Computed values

Compound & Space group & System & measured & Theory & Remark & Result \\
\hline
Co$_3$Al$_4$ & Cm, No. 8 & (010) surface, 4.1 Å film & - & PBEsol & - & average distance from each atom to its closest neighbor 2.347 angstrom; film thickness t from the outermost nuclear positions 2.918 angstrom; shortest nearest-neighbor distance 2.232 angstrom \\
ordered Hf$_{0.5}$Ti$_{0.5}$O$_2$ & C2/m, No. 12 & (100) surface, 5.1 Å film & - & r2SCAN+rVV10 & - & E$_{surf}$ 1.32 J m-2 \\
CdHg$_2$SeTe$_2$ & P3m1, No. 156 & - & - & r²SCAN & - & computed energy of the lowest unoccupied state relative to the highest occupied state 0.000 eV \\
selenium (Se) & P3$_1$21, No. 152 & antimony at a substitutional site (SbSe), 1 in 27 & - & PBE+D3(BJ) & - & unit cell dimension a 4.054 angstrom; c-axis lattice parameter 5.143 angstrom; average bond length at the dopant site (2 nearest neighbors) 2.662 angstrom; relative change in mean atomic volume -0.463 % \\
SnSSe & Cm & sheet, 1 layer & - & PBE+D3(BJ) & - & cleavage energy E$_{cl}$ 0.33 J m-2 \\
Li$_3$Ga$_2$AlO$_6$ & C2/m, No. 12 & (010) surface, 13.0 Å film & - & PBE+D3(BJ) & doubtful: it includes the strain energy of another functional's geometry & E$_{surf}$ 2.27 J m-2 \\
Ge3Si5 & Cm & neutral Ge vacancy (site 3 of 3), 32-atom cell, Ge-rich & - & PBE & - & E$_{form}$ 3.42 eV \\
tiemannite (mercuric selenide) & - & (110) surface, 10.9 Å film & HgSe (F-43m): ionisation energy 5.8 eV (photoelectric threshold) & r2SCAN+D3(BJ) & - & ionization potential (IP) 5.44 eV \\
bismuth disulfide (BiS$_2$) & C2/m, No. 12 & - & - & PBE & - & shortest nearest-neighbor distance 2.078 angstrom \\
MoW$_2$S$_6$ & Cm, No. 8 & 2D sheet, 1 layer & - & PBE & - & electron affinity χ 3.99 eV \\
Ag$_3$Pd & Pm-3m, No. 221 & (111) surface, 11.8 Å film & - & AM05 & - & computed band gap E$_g$ 0.00 eV \\
Pb$_2$HfTiO$_6$ & Amm2, No. 38 & zirconium-for-hafnium substitution (ZrHf), 1 in 4 & - & PBE & - & unit cell dimension a 8.007 angstrom; b lattice parameter 5.821 angstrom; c-axis lattice parameter 6.001 angstrom; average bond length at the dopant site (6 nearest neighbors) 2.112 angstrom; relative change in mean atomic volume 0.493 % \\
HfTi2N3 & Immm & (001) surface, 18.3 Å film & - & PBEsol & - & work function Φ 3.33 eV \\
CuPt-ordered InAs$_{0.5}$Sb$_{0.5}$ & - & (11-20) surface, 8.9 Å film & - & PBEsol & - & electron affinity χ 4.02 eV \\
2H-WSSe & P63mc & sheet, 1 layer & - & PBE+D3(BJ) & doubtful & electron affinity χ 3.94 eV \\
Pt$_2$AgCu$_4$Al$_3$ & Cm, No. 8 & (010) surface, 6.3 Å film & - & PBE & - & computed band gap E$_g$ 0.00 eV \\
CdPtF$_6$ & R-3, No. 148 & neutral cadmium vacancy (VCd), 32-atom cell, from the pure elements & - & PBEsol & - & E$_{form}$ 5.65 eV \\
lanthanum copper oxysulfide (LaCuOS) & P4/nmm, No. 129 & (100) surface, 5.9 Å film & bulk LaCuOS (ZrCuSiAs type, P4/nmm): band gap 3.1 eV & PBEsol & - & computed band gap E$_g$ 0.89 eV \\
In3Ga2AlN6 & Cm & Cd substituting for In (site 1 of 3), 1 in 9 & - & r²SCAN & - & total spin magnetic moment of the cell 1 μ_B; largest on-site spin moment 0.185 μ_B \\
silicon (Si) & - & - & bulk modulus 98 GPa (cubic diamond, 298 K) & PBE & - & bulk modulus B$_0$ 88 GPa \\
nickel monosilicide (NiSi) & - & (001)-cut slab, about 8 Å thick, with Ge for the outermost Si & - & PBE & - & work function Φ 4.52 eV \\
NbMoC$_2$ & P-3m1, No. 164 & neutral native carbon interstitial (C$_{\mathrm{i}}$), 36-atom cell, from the pure elements & - & PBEsol & - & E$_{form}$ 1.12 eV \\
rock-salt MgS & Fm-3m & neutral Mg interstitial, 54-atom cell, Mg-rich & - & LAK & doubtful: it includes the strain energy of another functional's geometry & E$_{form}$ 6.00 eV \\
α-cadmium sulphate & - & (100) surface, 13.0 Å film & - & r2SCAN+rVV10 & - & ionization potential (IP) 7.92 eV \\